DFT results

DD-r2SCAN predicts that Ti replacing Zr neighboring C replacing O in monoclinic zirconia (space group P21/c, #14) (lowest-energy configuration for each charge state) (remark: not checked against measurements) has a relaxation volume at charge +4, Fermi level at the top of the valence band of 4.9 Å^3, an Ω_rel for q = +4 with EF at the conduction-band minimum of 6.2 Å^3, a strain derivative of the defect formation energy, dE_f/dε, for biaxial tension in the (001) plane, q = +4, EF at the VBM of -77 meV/% and a strain derivative of the defect formation energy under uniaxial tension along [100], charge state +4, Fermi level at the VBM of 94 meV/%.

HSE06 gives Cl replacing S neighboring Ag replacing Zn in sphalerite (zinc sulfide) (lowest-energy configuration for each charge state) (remark: not checked against measurements) a relaxation volume ΔV_rel of the 0 charge state of 12.8 Å^3, a formation energy sensitivity to equibiaxial tensile strain in the (001) plane for the defect with charge 0, ∂E_form/∂ε of -49 meV/%, a strain derivative of the defect formation energy for uniaxial stress along [110] (tensile strain positive), charge state 0, minimum over defect orientations of -30 meV/% and a strain sensitivity of the defect formation energy under [110] uniaxial tensile stress, signed maximum over orientations (q = 0) of -20 meV/%.